Calculated properties

We ran r2SCAN+rVV10 on AgMg₂AlSe₄ (No. 121) and found that its total magnetic moment per atom is 0.00 μB per atom.
We ran r²SCAN on Se8S (C2) and found that its total magnetic moment per atom is 0.00 μB per atom.
When MgRhIn (No. 43) is calculated with r²SCAN, the total magnetic moment per atom is 0.00 μB per atom.
We ran HSE06+D3 on (NF3)(CF4) (Cm) and found that its total magnetic moment per atom is 0.00 μB per atom.